| Formula | Symmetry | Method | Energy of formation [eV per atom] |
|---|---|---|---|
| BaSe2S | P-421m | r2SCAN+rVV10 | -1.24 |